Simulation summary

Task: estimate the ωB97M-V//ωB97X-D3(BJ) result for Cl⁻ formation from gas-phase SbCl<sub>2</sub>Br⁻ by neutral loss of SbClBr (remark: not checked against measurements).
Answer: dissociation energy at 0 K 1.66 eV

Q: What does rev-vdW-DF2 on r2SCAN+rVV10 geometries give for single In atom on Se-deficient freestanding monolayer 1T-PtSe<sub>2</sub>, one Se atom removed from the top surface (remark: the same calculation in r2SCAN+rVV10 missed its lab check; may not be converged)?
A: The binding energy (at its deepest site, against the free atom, positive if bound) is 2.54 eV and the energy relative to an adatom on the pristine sheet (at its deepest site) is -0.88 eV.

Q: What does r²SCAN give for Os on Si's site in β-Si3N4 in P63/m (net spin 1 μB at charge -3 and 2 μB at charge -4) (remark: one charge is never the lowest (negative U); the spin is unsure; an unsure charge correction; such barriers missed their lab check, and real ones can be far lower)?
A: The classical capture barrier from the configuration-coordinate curves (electron capture at charge -3) is 0.01 eV and the Marcus capture barrier (electron capture at charge -3) is 0.00 eV.

Q: What does HSE06 on r2SCAN geometries give for an Ru atom inserted into amorphous HfAl<sub>2</sub>O<sub>5</sub> (q = +2, mean over supercells) (remark: not checked against measurements; a learned potential made the glass; an electronic state is unsure)?
A: The barrier to migrate 10 Å from its lowest site is 3.41 eV.

Q: What does LAK on r2SCAN geometries give for an O atom (bonded to 2 In and 1 Zn; 3.05 Å from the defect) at an O vacancy (charge +2; the missing O was bonded to 2 In, 1 Ga and 1 Zn; nearest metals In at 2.0 Å, Zn at 2.2 Å, Ga at 2.3 Å, In at 2.7 Å and Zn at 3.3 Å) in amorphous In-Ga-Zn-O (In:Ga:Zn = 1:3:6) (remark: such values missed their lab check; a learned potential made the glass; includes a lasting rearrangement of the glass)?
A: The quadrupole coupling C_Q of ¹⁷O is 3.40 MHz.

Task: estimate the optB88-vdW//rev-vdW-DF2 result for the elementary step CCHCH<sub>2</sub>CHCCHCH<sub>2</sub>CO* + O* → CCHCH<sub>2</sub>CHCCCH<sub>2</sub>CO* + OH* on Ir(111) (remark: not checked against measurements).
Answer: reaction energy (each species adsorbed separately) 0.23 eV

Q: What does r2SCAN+rVV10//rev-vdW-DF2 give for BBB(a) → B2(a) + B(a) on RhAl(110)-Al/Rh (remark: the same calculation in rev-vdW-DF2 missed its lab check; the barrier may be too low, as DFT didn't follow the whole path)?
A: The activation barrier from the adsorbed reactant is 1.19 eV.

Task: estimate the transition-state theory on CCSD(T)//PBE0-D3(BJ) result for the gas-phase reaction GaH2(OiPr) → GaH + iPrOH (remark: not checked against measurements).
Answer: log10 of the high-pressure rate constant in s⁻¹ (200 °C) -12.4, log10 of the high-pressure rate constant in s⁻¹ (300 °C) -7.8 and log10 of the high-pressure rate constant in s⁻¹ (400 °C) -4.6

Q: What does a collision-limit estimate on PBE0-D3(BJ) give for the gas-phase reaction HfI(OMe)3 → HfI(OMe)2 + OMe (remark: not checked against measurements)?
A: The log10 of an upper bound on the high-pressure rate constant in s⁻¹ (200 °C) is -33.0, the log10 of an upper bound on the high-pressure rate constant in s⁻¹ (300 °C) is -23.8 and the log10 of an upper bound on the high-pressure rate constant in s⁻¹ (400 °C) is -17.3.

Q: What does HSE06 on r2SCAN geometries give for a Zn atom (bonded to 4 O; 2.77 Å from the defect) at interstitial H (charge +1; as a hydroxyl; nearest metals Ga at 2.4 Å, Zn at 2.5 Å, Zn at 2.8 Å, Zn at 2.9 Å and Zn at 2.9 Å) in amorphous In-Ga-Zn-O (In:Ga:Zn = 1:3:2) (remark: such values missed their lab check; a learned potential made the glass)?
A: The quadrupole coupling C_Q of ⁶⁷Zn is 25.4 MHz.

Q: What does rev-vdW-DF2//r2SCAN+rVV10 give for N/α-MoO<sub>3</sub>(010) (bare surface) (0.77/nm² coverage) (remark: not checked against measurements; at best metastable, as a reacted form is lower in r2SCAN+rVV10; a bond of the surface opens)?
A: The adsorption energy (negative if bound) is -2.51 eV and the adsorption energy (against half a free N2 molecule) is 2.64 eV.

Task: estimate the PBE0-D3(BJ) result for gaseous SiH3I.
Answer: Si-H distance (centre to ligand) 1.480 Å, Si-I distance (centre to ligand) 2.440 Å, intrinsic atomic orbital charge on the central Si 0.50 e and Bader charge on the central Si 2.59 e

Task: estimate the r2SCAN+rVV10 on rescaled rev-vdW-DF2 geometries result for one copper atom incorporated on the nickel sublattice of NiAl at 4.2 Å below the Al/Ni-terminated (110) face (remark: the same calculation in rev-vdW-DF2 missed its lab check on pure metals).
Answer: substitution energy (Cu taken from solid Cu, Ni returned to ferromagnetic solid Ni) 0.82 eV

Task: estimate the r2SCAN-D4/SMD//B3LYP-D4 result for the cleavage of the Si–Si bond in the Si cluster model Si(OH)<sub>3</sub>-SiH<sub>2</sub>OH by aqueous OH⁻ (3 additional explicit H₂O, etchant at 1 mol L⁻¹, associative reaction path) (remark: this method missed its lab check).
Answer: Gibbs energy of the reactant complex relative to the separated reactants (25 °C) -26.5 kJ/mol, Gibbs energy of the first transition state relative to the separated reactants (Si-O forms, 25 °C) 23.5 kJ/mol, Gibbs energy of the first intermediate relative to the separated reactants (adduct, 25 °C) 3.5 kJ/mol, Gibbs energy of the second transition state relative to the separated reactants (Si-Si breaks, 25 °C) 28.8 kJ/mol, Gibbs energy of the second intermediate relative to the separated reactants (with the bond broken and a new group on the center, 25 °C) -14.5 kJ/mol and Gibbs energy of the third transition state relative to the separated reactants (H transfer, 25 °C) -22.2 kJ/mol

Q: What does HSE06 give for B<sub>Al</sub> in AlN (charge +1, spin 1/2, about Cs symmetry, nucleus: Al with 4 N at 1.87 to 1.90 Å, 1.9 Å from the atom with the most spin) (remark: the isotropic part lacks core polarization)?
A: The isotropic ²⁷Al hyperfine coupling a is -24.8 MHz and the axial ²⁷Al hyperfine coupling b (A∥ = a + 2b) is 1.39 MHz.

Q: What does HSE06 (partly with r2SCAN force constants) + T-matrix and Boltzmann transport give for F on Si's site in diamond cubic Si in Fd-3m (charge +1, F relaxed off the site, no free-carrier scattering, 1e20 defects/cm³) (remark: the same calculation in r2SCAN missed its lab check on dopants that give free carriers; from a small supercell, whose images affect the defect strongly; rough, as an atom is too loosely held to be harmonic; rough, as it relaxed to another structure than r2SCAN's; that move may be an artifact of one k-point; rough, as its distortion may be an artifact of one k-point)?
A: The lattice thermal conductivity at 200 K is 35.8 W/(m K), the lattice thermal conductivity at 400 K is 27.5 W/(m K) and the lattice thermal conductivity at 600 K is 22.4 W/(m K).

Task: estimate the ωB97X-D3(BJ) result for gaseous Si(CH3)3(OOSi(OSiH3)3).
Answer: dipole moment 2.54 D

Q: What does PBE0-D3(BJ)/SMD//B3LYP-D4 give for Ge-O bond breaking by H<sub>2</sub>O<sub>2</sub>(aq), without O-O scission, in GeO<sub>2</sub> modeled as a Ge(OH)<sub>3</sub>-OGe(OH)<sub>3</sub> cluster (3 additional explicit H₂O, etchant at 1 mol L⁻¹, associative reaction path) (remark: this method missed its lab check; in ωB97M-V/SMD it lies below a neighboring minimum, so is no barrier from that side)?
A: The Gibbs energy of the first transition state relative to the separated reactants (Ge-O forms and H transfer, 25 °C) is 38.3 kJ/mol and the Gibbs energy of the second transition state relative to the separated reactants (H transfer, 25 °C) is 42.9 kJ/mol.

Task: estimate the PBEsol ΔSCF on HSE06 geometries result for an O atom (bonded to 1 Si at 1.60 Å and 1 In at 2.01 Å with an angle of 136°; 1.5 Å from the defect's centre; 1.1 Å into the amorphous SiO2 from the interface) at interstitial H (charge +1; at the interface) in a stack of amorphous SiO<sub>2</sub>/amorphous InGaZnO<sub>4</sub> heterostructure (remark: atoms' shifts narrowly missed their lab check; one small model of the interface; includes a wider rearrangement of the stack).
Answer: core-level O 1s binding-energy shift (relative to the same atom without the defect) 1.22 eV, initial-state part of the O 1s shift (relative to the same atom without the defect) 1.26 eV and final-state (screening) part of the O 1s shift (relative to the same atom without the defect) -0.04 eV

Q: What does HSE06 ΔSCF on r2SCAN geometries give for an O atom (of a hydroxyl; neighbours Ga at 2.00 Å (which has 5 O), In at 2.16 Å (5 O); H at 0.974 Å; 0.97 Å from the defect) at interstitial H (charge -1; as a hydroxyl; nearest metals Ga at 2.5 Å, Ga at 2.7 Å, In at 2.7 Å, Ga at 3.3 Å and Zn at 3.3 Å) in underdense amorphous InGaZnO<sub>4</sub> of density 5.24 g/cm³ (remark: a learned potential made the glass; metals trap two of the electrons, and in HSE06 such forms are almost never as stable as charge +1; includes a lasting rearrangement of the glass; without the cell's charged background, about 0.2 eV higher per unit of positive charge)?
A: The core-level O 1s binding-energy shift (relative to its element's mean in the defect-free film) is 0.48 eV.

Q: What does ωB97M-V//ωB97X-D3(BJ) give for gaseous B(vinyl)Cl (name: chloro(vinyl)boron) (remark: not checked against measurements; a ground state's spin is unsure)?
A: The adiabatic electron affinity is 0.81 eV.

Q: What does ωB97M-V//PBE0-D3(BJ) give for gaseous TeMe (remark: spin-orbit coupling is treated only roughly)?
A: The ground-state spin multiplicity is 2.

Task: estimate the LAK on r2SCAN geometries result for an O atom (bonded to 1 In and 3 Zn; 2.57 Å from the defect) at interstitial H (charge -1; as H on metal; nearest metals Zn at 1.7 Å, Zn at 1.7 Å, Zn at 2.5 Å, Zn at 2.7 Å and Zn at 2.8 Å) in amorphous oxide of In and Zn in the atomic ratio 1:3 (remark: such values missed their lab check; a learned potential made the glass; usually not the lowest form at this charge).
Answer: quadrupole coupling C_Q of ¹⁷O -1.79 MHz

Q: What does r2SCAN+rVV10 give for Ca-doped, O-deficient Pca2_1 HfO<sub>2</sub> with Ca on 3.12% of cation sites and O vacancies on 1.56% (charge-compensating) plus 1.56% (uncompensated) of the O sites (cell relaxed to zero stress, single Hf<sub>31</sub>CaO<sub>62</sub> SQS, all units switched together through Pbcm, oxygen penetrating the cation planes) (remark: this method missed its lab check; real films switch at far lower fields)?
A: The intrinsic coercive field from the path's steepest slope (forward) is 17.6 MV/cm and the intrinsic coercive field from the path's steepest slope (backward) is 17.7 MV/cm.